Task: estimate the LAK on r2SCAN geometries result for the 24 Ga atoms in amorphous InGaZnO4 (cooled at 270 K/ps) (defect-free, quenched sample 2) (remark: such values missed their lab check; a learned potential made the glass).
Answer: mean size of the quadrupole coupling C_Q of ⁷¹Ga (over all) 16.3 MHz, mean size of the quadrupole coupling C_Q of ⁷¹Ga (over the 21 bonded to 4 O) 16.1 MHz and mean size of the quadrupole coupling C_Q of ⁷¹Ga (over the 3 bonded to 5 O) 17.4 MHz

Q: What does HSE06 on r2SCAN geometries give for the 36 Ga atoms in a-In–Ga–Zn–O with cation ratio In:Ga:Zn = 1:3:2 (defect-free, quenched sample 7) (remark: such values missed their lab check; a learned potential made the glass)?
A: The mean size of the quadrupole coupling C_Q of ⁷¹Ga (over all) is 14.9 MHz, the mean size of the quadrupole coupling C_Q of ⁷¹Ga (over the 28 bonded to 4 O) is 15.1 MHz and the mean size of the quadrupole coupling C_Q of ⁷¹Ga (over the 8 bonded to 5 O) is 14.2 MHz.